DFT results

At the r2SCAN with HSE06 band edges level, a Fe atom occupying a Rh lattice site (Fe_Rh) in Sr3InRhO6 (R-3c) shows an emission width at 300 K (hole capture at charge -1) of 0.56 eV. According to r2SCAN with HSE06 band edges, a Nb atom occupying a Zr lattice site (Nb_Zr) in cubic perovskite barium zirconate (remark: further charges may be stable) has an emission width at 300 K (hole capture at charge 0) of 0.68 eV. According to r2SCAN with HSE06 band edges, the Nb self-interstitial (Nb_i) in lutetium niobate (P2/c) has an emission width at 300 K (hole capture at charge +3) of 0.56 eV. According to r2SCAN with HSE06 band edges, antisite O on the F sublattice (O_F) in Ca4Si2O7F2 (P21/c) (site 4e at 0.43 0.51 0.6) has an emission width at 300 K (electron capture at charge 0) of 0.75 eV. At the r2SCAN with HSE06 band edges level, a C atom occupying an O lattice site (C_O) in bodieite (Bi2(SO4)(TeO3)2) (site 8f at 0.2 0.39 0.01) (remark: further charges may be stable) shows an emission width at 300 K (hole capture at charge -2) of 0.60 eV. According to r2SCAN with HSE06 band edges, a Nb atom occupying a Hf lattice site (Nb_Hf) in Hf3O3N2 (Cm) (site 2a at 0.73 0 0.88) (remark: further charges may be stable) has an emission width at 300 K (hole capture at charge 0) of 0.60 eV. According to r2SCAN with HSE06 band edges, a W atom occupying a Ta lattice site (W_Ta) in NaBa3TaO6 (R-3c) has an emission width at 300 K (hole capture at charge 0) of 0.66 eV. At the r2SCAN with HSE06 band edges level, W on Ta's site in T-YTaO4 (I41/a) shows an emission width at 300 K (hole capture at charge 0) of 0.72 eV. At the r2SCAN with HSE06 band edges level, a Nb atom occupying a Si lattice site (Nb_Si) in silicon oxide phosphate (R-3) (site 6c at 0 0 0.18) shows an emission width at 300 K (hole capture at charge 0) of 0.82 eV. At the r2SCAN with HSE06 band edges level, antisite Nb on the Ga sublattice (Nb_Ga) in Ba2GaNbO6 (Fm-3m) (remark: further charges may be stable) shows an emission width at 300 K (hole capture at charge +1) of 0.62 eV. According to r2SCAN with HSE06 band edges, Nb on Zr's site in Ca2Zr3O8 (C2/m) (site 4h at 0 0.26 0.5) has an emission width at 300 K (hole capture at charge 0) of 0.73 eV. At the r2SCAN with HSE06 band edges level, antisite Hf on the Sr sublattice (Hf_Sr) in Ruddlesden-Popper Sr2HfO4 (I4/mmm) (remark: further charges may be stable; The perfect crystal gains by a distortion that a defect or a carrier set off in another calculation, so it is probably unstable at 0 K, and these numbers are for the undistorted form; From another starting structure this defect rearranged the whole cell, so a lower form exists, its energies are upper limits, and its levels may be wrong) shows an emission width at 300 K (hole capture at charge +1) of 0.70 eV. At the DD-RSH-CAM level, a vanadium atom occupying a Ta lattice site in B-tantalum pentoxide shows an emission width at 300 K (hole capture at charge -2) of 0.83 eV. At the r2SCAN with HSE06 band edges level, a Nb atom occupying a Hf lattice site (Nb_Hf) in Hf3SiO8 (I-42m) (site 4d at 0 0.5 0.25) shows an emission width at 300 K (hole capture at charge 0) of 0.67 eV. According to r2SCAN with HSE06 band edges, Nb on Zr's site in Sr7Zr(BO3)6 (R-3) has an emission width at 300 K (hole capture at charge 0) of 0.79 eV. According to r2SCAN with HSE06 band edges, a vanadium atom occupying a Hf lattice site in hafnium titanate (P-1) (remark: further charges may be stable) has an emission width at 300 K (hole capture at charge 0) of 0.64 eV. At the r2SCAN with HSE06 band edges level, a Mg atom occupying a Ho lattice site (Mg_Ho) in holmium tantalate (C2/c) shows an emission width at 300 K (electron capture at charge 0) of 0.71 eV. According to r2SCAN with HSE06 band edges, a vanadium atom occupying an Y lattice site in SrY2Si3O10 (P-1) (site 2i at 0.34 0.24 0.69) has an emission width at 300 K (electron capture at charge +1) of 0.78 eV. According to r2SCAN with HSE06 band edges, a vanadium atom occupying an Y lattice site in Rb2TbYO4 (P-3m1) has an emission width at 300 K (hole capture at charge 0) of 0.62 eV. According to r2SCAN with HSE06 band edges, antisite Ba on the Au sublattice (Ba_Au) in BaSr4Au2O8 (I4/mmm) (remark: further charges may be stable) has an emission width at 300 K (electron capture at charge 0) of 0.51 eV. According to r2SCAN with HSE06 band edges, interstitial H (H_i) in GeSi3O8 (P3221) has an emission width at 300 K (hole capture at charge 0) of 1.00 eV. According to r2SCAN with HSE06 band edges, a Nb atom occupying a Zr lattice site (Nb_Zr) in Ba2Zr7O16 (R-3) (site 3a at 0 0 0) has an emission width at 300 K (hole capture at charge 0) of 0.58 eV. According to r2SCAN with HSE06 band edges, antisite vanadium on the Al sublattice in aluminum vanadate (I-4) (remark: further charges may be stable) has an emission width at 300 K (hole capture at charge 0) of 0.70 eV. At the r2SCAN with HSE06 band edges level, a Fe atom occupying a Sn lattice site (Fe_Sn) in Ba2TiSnO6 (Fm-3m) (remark: further charges may be stable) shows an emission width at 300 K (electron capture at charge 0) of 0.74 eV.